Simulation summary

| compound | case | functional | remark | result |
|---|---|---|---|---|
| cyclo[CH(O)CHCH2CH2CHCH] adsorbed on Ir(111) | - | rev-vdW-DF2 | this method missed its lab check | formation energy taking H2O(g), CH4(g) and H2(g) as reference states 5.02 eV |
| aluminum-doped SiGe (F-43m) with a dopant concentration of 7.3×10²⁰ atoms/cm³ (3.12% of the germanium replaced) | non-SOC calculation, ordered alloy host at its undoped r2SCAN lattice constants, periodic neutral impurity array | LAK on r2SCAN geometries | not checked against measurements | position of the L conduction-band minimum relative to E_c before doping 0.451 eV; change from undoped to doped in the band-edge-referenced energy of the L conduction valley 0.024 eV |
| the aqueous equilibrium HNO2 ⇌ NO2⁻ + H⁺ | ligand, in any protonation state: nitrite | DLPNO-CCSD(T)/CBS//B3LYP-D4 plus ωB97M-V/SMD solvation with no outer waters and a literature proton hydration energy | the same calculation in ωB97M-V/SMD missed its lab check; the method's mean absolute error on like measurements is 3.2 log units | negative base-10 logarithm of the acid dissociation constant at 25 °C 4.2 |
| hydroxylated monoclinic HfO2(-111) surface (2.3 terminal OH/nm², 2.3 bridging OH/nm²) | surface O atom (bonded to 2 Hf, and to Si of the adsorbate; 0.6 Å below the adsorbate-free surface's top heavy atom) beside the adsorbed product of the step O-H* + SiMe3(NMe2) → O-SiMe3* + HNMe2, coverage 0.76 × 10¹⁴ cm⁻² | PBEsol ΔSCF on r2SCAN+rVV10 geometries | its lab check passed, but had no case like this; the product may have lower forms | O 1s XPS peak position on a binding-energy scale zeroed at the adsorbate-free surface's vacuum level and calibrated with one measured line 536.14 eV; XPS chemical shift of O 1s from the substrate component 0.79 eV |
| gas-phase ion-pair formation e⁻ + LaCl2(NHMe) → LaCl2⁻ + NHMe⁺ (rearranged) + e⁻ | - | PBE0-D3(BJ)//ωB97X-D3(BJ) | not checked against measurements | minimum energy thermochemically required for the reaction at 0 K 8.77 eV |
| the aqueous cleavage of the B-F bond of [BF3-F]⁻ by OH⁻ | 3 further explicit waters, etchant at 1 mol/L, direct path with no adduct | LC-ωPBE-D3(BJ)/SMD//B3LYP-D4 | this method missed its lab check; continuum solvation is poor at so high a charge | Gibbs free energy barrier at 25 °C (largest rise from the reactants or any preceding minimum) 204.8 kJ mol⁻¹; log10 k (Eyring, per bond, k in s⁻¹, 25 °C, 1 M etchant) -23.1 |
| gas-phase reaction InCl2I → InCl2 + I | - | a collision-limit estimate on r2SCAN-D4//PBE0-D3(BJ) | not checked against measurements | log10(k∞,max/s⁻¹) at 200 °C -10.6; log10(k∞,max/s⁻¹) at 300 °C -5.8; log10(k∞,max/s⁻¹) at 400 °C -2.5 |
| H interstitial in amorphous InGaZnO4 (cooling rate 270 K/ps) | simulation cell of 168 atoms, sample ID 2, Fermi level at the conduction band bottom, energies vs. ½H2 | DFT (r2SCAN) | a learned potential made the glass; not checked against measurements; the trap may ionise in a larger cell; includes a lasting rearrangement of the glass | energy of formation at the most favourable site as a hydroxyl group with two neighbouring trapped electrons (charge -1) 0.03 eV |